DFT results

wurtzite Al0.83Sc0.17N with Gd on 12.5% of the cation sites, stress-free, one quasi-random Al34Sc8Gd6N48 cell by r2SCAN+rVV10 (remark: the same calculation in HSE06 missed its lab check; 4f levels left out) → computed band gap (counting any defect levels) 3.52 eV
Mg-doped wurtzite ZnO with Mg on 25% of cation sites, 0 GPa, Zn₃₆Mg₁₂O₄₈ quasirandom supercell, single configuration by DFT-r2SCAN (remark: the same calculation in HSE06 missed its lab check) → computed band gap (counting any defect levels) 1.87 eV
HfO₂ (polar orthorhombic, Pca2_1) with Al on 6.25% of cation sites and O-site vacancies of which 1.56% of O sites are compensating and 1.56% uncompensated, zero stress, single Hf₃₀Al₂O₆₂ SQS, lowest-energy unconstrained switching path found, 32 f.u. reversed by HSE06 on r2SCAN+rVV10 geometries (remark: the saddle is unconfirmed) → computed band gap (at the transition state) 2.35 eV
AbA BaB stacking configuration of the H-MoSTe-on-MoSe₂ bilayer (S-Mo-Te, S facing MoSe₂), stacking sequence read from the bottom up, capital letters denote anions, lattice-matched by strain by HSE06 on r2SCAN+rVV10 geometries (remark: not checked against measurements) → computed band gap 0.90 eV
(La,Gd):HfO₂, tetragonal P42/nmc, 6.25% La plus 6.25% Gd cation-site substitution with compensating vacancies on 3.12% of O sites, 0 GPa, Hf₂₈La₂Gd₂O₆₂ quasirandom supercell, single configuration by r2SCAN+rVV10 (remark: not checked against measurements; the tetragonal cell is distorted, and is tetragonal only on average; 4f levels left out) → computed band gap (counting any defect levels) 4.65 eV
layered hexagonal AlN alloyed with Mg and Mo (25% and 8.33% of the cation sublattice, respectively), flat layers imposed, 0 GPa, Al₃₂Mg₁₂Mo₄N₄₈ quasirandom supercell, single configuration by DFT-r2SCAN (remark: the same calculation in HSE06 missed its lab check; a structure wasn't relaxed in its final electronic state; a structure has almost no gap, so the k-mesh may be too coarse) → computed band gap (counting any defect levels) 0.00 eV
layered hexagonal (held flat) GaN with Y on 16.7% of the cation sites, stress-free, one quasi-random Ga40Y8N48 cell by r2SCAN+rVV10 (remark: the same calculation in HSE06 missed its lab check) → computed band gap (counting any defect levels) 1.59 eV
polar o-ZrO₂ co-doped on the cation sublattice with Ga (6.25%) and Ta (6.25%), 0 GPa, Zr₂₈Ga₂Ta₂O₆₄ quasirandom supercell, single configuration by DFT-HSE06 (remark: not checked against measurements) → computed band gap (counting any defect levels) 5.39 eV
(In, Ta)-codoped t-HfO₂ (P42/nmc) with dopants on 12.5% and 12.5% of cation sites, respectively, 0 GPa, Hf₂₄In₄Ta₄O₆₄ quasirandom supercell, single configuration by r2SCAN+rVV10 (remark: not checked against measurements; the tetragonal cell is distorted, and is tetragonal only on average) → computed band gap (counting any defect levels) 4.16 eV
HfO₂ (polar orthorhombic Pca2₁) doped with Ba on 3.12% of the cation sublattice and charge-balanced by vacancies on 1.56% of O sites, epitaxially strained to the (111) plane of the polar phase at -1% biaxial strain, in its own lowest-energy orientation, single Hf₃₁BaO₆₃ SQS by DFT-r2SCAN (remark: not checked against measurements) → computed band gap (counting any defect levels) 4.50 eV
monoclinic (P21/c) Hf0.5Zr0.5O2 with Co on 9.38% of the cation sites and compensating vacancies on 4.69% of the O sites, stress-free, one quasi-random Zr15Hf14Co3O61 cell by DFT-HSE06 (remark: not checked against measurements) → computed band gap (counting any defect levels) 4.28 eV
layered hexagonal phase of AlN with a boron cation fraction of 16.7%, constrained to stay flat, in-plane lattice fixed to that of wurtzite (0001) at 0% biaxial strain, one Al₄₀B₈N₄₈ special quasirandom structure by HSE06 on r2SCAN+rVV10 geometries (remark: this method missed its lab check) → computed band gap (counting any defect levels) 4.41 eV
a (001) superlattice of rock-salt MgO and BeO, 7 and 1 cation planes in turn, stress-free, space group P21 by DFT-PBEsol (remark: not checked against measurements; functionals give different space groups) → computed band gap 4.50 eV
layered hexagonal phase of GaN with an yttrium cation fraction of 50%, constrained to stay flat, 0 GPa, Ga₂₄Y₂₄N₄₈ quasirandom supercell, single configuration by HSE06 on r2SCAN+rVV10 geometries (remark: this method missed its lab check) → computed band gap (counting any defect levels) 2.20 eV
polar orthorhombic (Pca21) Hf0.5Zr0.5O2 with Al on 6.25% of the cation sites, Ce on 3.12% of the cation sites and compensating vacancies on 1.56% of the O sites, stress-free, one quasi-random Zr15Hf14Al2CeO63 cell by DFT (LDA) (remark: not checked against measurements) → computed band gap (counting any defect levels) 1.77 eV
layered hexagonal (held flat) GaN with Er on 8.33% of the cation sites, stress-free, one quasi-random Ga44Er4N48 cell by HSE06 on r2SCAN+rVV10 geometries (remark: this method missed its lab check; 4f levels left out) → computed band gap (counting any defect levels) 2.57 eV
rutile-structured TiO₂, (111) layer biaxially strained by -1%, C2/m space group by DD-PBE0 on r2SCAN+rVV10 geometries (remark: not checked against measurements) → computed band gap 3.01 eV
wurtzite AlN with P on 4.17% of the anion sites, stress-free, Al48P2N46 cell by DFT-r2SCAN (remark: the same calculation in HSE06 missed its lab check) → computed band gap (counting any defect levels) 4.10 eV
(Mg + Ta)-doped rutile TiO₂ (16-f.u. cell, Ti sites substituted with 1 Mg and 2 Ta), stress-free Cm structure, most stable atomic arrangement found by HSE06 on r2SCAN+rVV10 geometries (remark: not checked against measurements; the rutile cell can't hold a distortion that may lower it) → computed band gap 3.40 eV
monoclinic (P21/c) Hf₀.₅Zr₀.₅O₂ with Gd on 12.5% and Ti on 6.25% of cation sites and compensating vacancies on 3.12% of O sites, 0 GPa, Hf₁₃Zr₁₃Gd₄Ti₂O₆₂ quasirandom supercell, single configuration by DFT (LDA) (remark: not checked against measurements; 4f levels left out) → computed band gap (counting any defect levels) 2.97 eV
ZrO₂ in the polar orthorhombic Pca2_1 phase, film orientation (011), biaxial strain ε = +1% by HSE06 on r2SCAN+rVV10 geometries (remark: not checked against measurements) → computed band gap 5.48 eV
rutile TiO2 with 2 Gd for Ti and 1 O vacancy in 8 formula units, lowest arrangement found, stress-free, space group C2 by r2SCAN+rVV10 (remark: not checked against measurements; 4f levels left out) → computed band gap 2.97 eV
P21/c monoclinic phase of ZrO₂ with Ge dopants occupying 25% of cation sites, 0 GPa, Zr₂₄Ge₈O₆₄ quasirandom supercell, single configuration by DFT-PBEsol (remark: not checked against measurements; the monoclinic phase is strongly distorted) → computed band gap (counting any defect levels) 3.18 eV
P21/c Hf₀.₅Zr₀.₅O₂ with 6.25% of the cations replaced by Al, charge-balanced by O vacancies at 1.56% site concentration, epitaxially strained to the (001) plane of the polar phase at +2% biaxial strain, in its own lowest-energy orientation, single Hf₁₅Zr₁₅Al₂O₆₃ SQS by HSE06 on r2SCAN+rVV10 geometries (remark: not checked against measurements) → computed band gap (counting any defect levels) 5.41 eV